Simulation summary

We ran r²SCAN ΔSCF on r²SCAN+rVV10 geometries on a C atom (in C8H24N4Ta; bonded to 3 H and N; one of 8 alike) of reacted Ta(NMe2)5 (split into C8H24N4Ta (on O) and C2H6N (on Si)) on dried a-SiO2 with strained, exposed Si atoms and 1.4 free OH groups per nm² (coverage 0.69 per nm²) (remark: its lab check passed, but had no case like this; one small patch, and a learned potential made the glass; the surface is metastable, as it has a lower form; other products may be lower) and found that its core-level C 1s binding energy (from the vacuum level of the adsorbate-free surface, calibrated to one measured line) is 290.87 eV.